First-principles data

crystal & symmetry & system & theory & remark & result & lab value \\
\hline
Sc2ZrPd3 & P4/mmm & neutral vacant Pd site (8-fold site), 24-atom cell, from the pure elements & HSE06 & doubtful: it includes the strain energy of another functional's geometry & formation energy 2.67 eV & - \\
CoPt2Ni (110) & Pmm2 & 4.3 Å film & PBEsol & - & density of states within about 0.2 eV of the Fermi level 1.363 states/eV per atom; spin polarisation near the Fermi level -60.55 %; largest spin moment on one atom 2.031 μB & - \\
NaCd4As3 (11-20) & R-3m & 11.1 Å film & HSE06 & - & ionization potential 4.71 eV & - \\
polar orthorhombic zirconium dioxide & - & - & PBEsol & - & calculated band gap 3.86 eV & ZrO2 (phase not stated): band gap = 5.8 eV (indirect) \\
Np2Se5 & P4_2/nmc & Sb dopant on a Se site (4-fold site), 5% Sb & PBEsol & - & density of states within about 0.4 eV of the Fermi level 1.849 states/eV per atom; spin polarisation near the Fermi level 85.60 %; net spin moment of the cell 25.07 μB; largest spin moment on one atom 3.260 μB & - \\
In3AsSSe2 (100) & Pmn2_1 & 6.2 Å film & r2SCAN+D3(BJ)-ATM & doubtful: it includes the strain energy of another functional's geometry & surface energy 0.56 J/m² & - \\
RuAgSn4 & Fmmm & As dopant on a Sn site, 1 in 16 & r2SCAN+SOC & - & density of states within about 0.4 eV of the Fermi level 0.330 states/eV per atom & - \\
MgTiNi & P4/nmm & - & EAM (force field) & without LO-TO splitting & highest zone-center phonon frequency 271 cm⁻¹ & - \\
rhombohedral double perovskite Ba2BiTaO6 & - & Pt dopant on a Bi site, 1 in 4 & r2SCAN & - & net spin moment of the cell 1 μB; largest spin moment on one atom 0.711 μB & - \\
La4CSe3 (010) & P2/c & 8.4 Å film & r2SCAN & - & surface energy 0.77 J/m² & - \\
Nb3Mn8Si & P3m1 & neutral Nb vacancy (next to 12 Mn and 4 Nb), 36-atom cell & r2SCAN+rVV10 & doubtful & density of states within about 0.4 eV of the Fermi level 0.932 states/eV per atom; spin polarisation near the Fermi level -10.34 %; net spin moment of the cell 19.78 μB; largest spin moment on one atom 2.801 μB & - \\
scheelite-type zirconium germanate & - & Sc dopant on a Ge site, 1 in 8 & r2SCAN & - & calculated widest gap near the Fermi level 4.409 eV; calculated gap between filled and empty levels 0.000 eV & - \\
Cs2PbBr4 & C2/m & - & TASK & doubtful & mean electron effective mass 0.82 electron masses & - \\
Au3Cu (110) & Pmmm & 8.1 Å film & r2SCAN & - & density of states within about 0.2 eV of the Fermi level 0.353 states/eV per atom & - \\
ScTiN & Pnma & (100) surface, 10.6 Å film & r2SCAN+D3(BJ) & doubtful: the cells may differ in a second way, such as a distortion that only some of them made, so their differences needn't come from the stated change & work function 3.35 eV & - \\
BaIr2Ga9 & P6/mmm & - & LDA & - & density of states within about 0.4 eV of the Fermi level 0.215 states/eV per atom & - \\
Ta2Co3Au2 & R-3m & neutral interstitial Co, 28-atom cell, from the pure elements & r2SCAN & doubtful: the cells may be in different spin or electronic states, so their differences needn't come from the stated change & formation energy -0.67 eV & - \\
Rh8Pd & I4/mmm & - & PBEsol & - & elastic constant C33 441.1 GPa; elastic constant C44 189.1 GPa; Poisson's ratio (Hill average) 0.268; longitudinal speed of sound in a polycrystal 6.248 km/s; transverse speed of sound in a polycrystal 3.518 km/s; elastic Debye temperature 487.9 K & - \\
MgCd2HgTe4 & Pm & Cl dopant on a Te site (next to 1 Cd, 2 Hg and 1 Mg), 1 in 16 & PBEsol+D3(BJ) & doubtful: it includes the strain energy of another functional's geometry & substitution energy -0.37 eV & - \\
CuMnRhSe4 & Imma & Sb dopant on a Se site (next to 1 Cu, 2 Mn and 1 Rh), 1 in 16 & HSE06 & not the ground state & density of states within about 0.4 eV of the Fermi level 0.268 states/eV per atom; spin polarisation near the Fermi level 45.03 %; net spin moment of the cell 11.85 μB; largest spin moment on one atom 3.904 μB & - \\
Ba2SrS3 (10-10) & P-3m1 & 11.4 Å film & HSE06 & - & ionization potential 4.20 eV & - \\
TiMo2RuN4 (11-20) & P-3m1 & 5.7 Å film & r2SCAN & - & work function 4.09 eV & - \\
HfTiCu & P4/mmm & (110) surface, 8.6 Å film & r2SCAN & - & mean distance to the nearest neighbour 2.614 Å; distance between the film's outermost nuclei 6.603 Å; shortest distance between two atoms 2.553 Å & - \\
BiNO4 & Aem2 & two-dimensional (2D) nanosheet, 1 layer & rVV10 & - & electron affinity 5.48 eV & - \\